Calculated properties

Crystal & Symmetry & Functional & Result \\
\hline
Pt3In8Ga & Pm-3m & DFT (r2SCAN) & second-order elastic constant C11 127 GPa; second-order elastic constant C12 69.6 GPa; second-order elastic constant C44 34.1 GPa \\
MgRhSn & P4/nmm & DFT (r2SCAN) & second-order elastic constant C11 139 GPa; second-order elastic constant C12 42.4 GPa; second-order elastic constant C13 62.0 GPa; second-order elastic constant C33 143 GPa; second-order elastic constant C44 12.8 GPa; second-order elastic constant C66 64.2 GPa \\
Pt8Si2B & C2/m & DFT (r2SCAN) & second-order elastic constant C11 280 GPa; second-order elastic constant C12 216 GPa; second-order elastic constant C13 174 GPa; second-order elastic constant C22 302 GPa; second-order elastic constant C23 161 GPa; second-order elastic constant C33 364 GPa \\
BaCu2P2S6 & P-1 & DFT (r2SCAN) & second-order elastic constant C11 58.3 GPa; second-order elastic constant C12 19.3 GPa; second-order elastic constant C13 17.5 GPa; second-order elastic constant C22 74.1 GPa; second-order elastic constant C23 38.3 GPa; second-order elastic constant C33 68.3 GPa \\
Y4Mg3Co2 & P2/m & DFT (r2SCAN) & second-order elastic constant C11 67.4 GPa; second-order elastic constant C12 36.1 GPa; second-order elastic constant C13 36.7 GPa; second-order elastic constant C22 74.2 GPa; second-order elastic constant C23 37.1 GPa; second-order elastic constant C33 63.1 GPa \\
Sr2Pd3AlGe4 & P-4m2 & DFT (r2SCAN) & second-order elastic constant C11 132 GPa; second-order elastic constant C12 51.9 GPa; second-order elastic constant C13 73.7 GPa; second-order elastic constant C33 132 GPa; second-order elastic constant C66 25.0 GPa \\
Y4Rh5In & P4/mmm & DFT (r2SCAN) & second-order elastic constant C11 159 GPa; second-order elastic constant C12 122 GPa; second-order elastic constant C13 91.6 GPa; second-order elastic constant C33 192 GPa; second-order elastic constant C44 42.7 GPa; second-order elastic constant C66 51.3 GPa \\
Nb2MoTe2Se4 & R3m & r²SCAN+rVV10 & second-order elastic constant C11 142 GPa; second-order elastic constant C12 44.1 GPa; second-order elastic constant C13 11.3 GPa; second-order elastic constant C33 44.0 GPa; second-order elastic constant C44 11.6 GPa; second-order elastic constant C14 1.5 GPa \\